Simulation summary

## InGaAs2 (space group Amm2), neutral Ga-on-In antisite (site 3 of 3), 32-atom cell, from the pure elements
rSCAN results
remark: doubtful: it includes the strain energy of another functional's geometry
formation energy: -0.10 eV

## tetragonal ScV4N5 (space group P4/mmm)
r²SCAN results
density of states within about 0.4 eV of the Fermi level: 0.511 states/eV per atom

## R8 Si (space group R-3), neutral Si vacancy (site 2 of 2), under -1% of biaxial strain in the (0001) plane, 32-atom cell, from the pure elements
optB88-vdW results
remark: doubtful: it includes the strain energy of another functional's geometry
formation energy: 1.97 eV

## hexagonal Gd2O3 (space group P-3m1), (0001) surface, 17.5 Å film
LDA+U results
remark: doubtful: it includes the strain energy of another functional's geometry
surface energy: 1.08 J/m²

## rhombohedral ordered KCl0.5Br0.5 (space group R-3m), Se substitutional on Cl (Se_Cl), 14.3% Se doping
r2SCANh results
theoretical widest gap near the Fermi level: 3.424 eV
theoretical gap between filled and empty levels: 1.600 eV
net spin moment of the cell: 1 μB
largest spin moment on one atom: 0.517 μB

## cubic Co4Al3Fe (space group Im-3m)
LDA results
density of states within about 0.4 eV of the Fermi level: 0.636 states/eV per atom
spin polarisation near the Fermi level: 0.01 %
largest spin moment on one atom: 2.613 μB

## W2MoReSe4S4, nanosheet
GGA-PBE results
remark: doubtful
density of states within about 0.4 eV of the Fermi level: 0.353 states/eV per atom
spin polarisation near the Fermi level: 18.76 %

## hexagonal SrIn2P2 (space group P63/mmc), neutral In-on-Sr antisite defect (In_Sr), simulation box of 30 atoms
LDA results
remark: doubtful
net spin moment of the cell: 0.000 μB
largest spin moment on one atom: 0.000 μB

## rhombohedral ordered ZnS0.2Se0.8(11-20) slab (space group R3m), film thickness 4.0 Å
GGA-PBE results
surface energy: 0.24 J/m²

## orthorhombic PtSi (space group Pnma), As substituting for Si, 1 in 16
GGA-PBE results
remark: doubtful: it includes the strain energy of another functional's geometry
substitution energy: 1.21 eV

## trigonal ordered Si0.5Ge0.5 (space group P3m1), P substitutional on Ge (P_Ge), 1 out of 18
r²SCAN results
remark: doubtful
net spin moment of the cell: 0.000 μB
largest spin moment on one atom: 0.000 μB

## monoclinic ScGa3Al2N6 (space group Cm)
rSCAN results
remark: doubtful: it includes the strain energy of another functional's geometry
formation energy: -1.12 eV per atom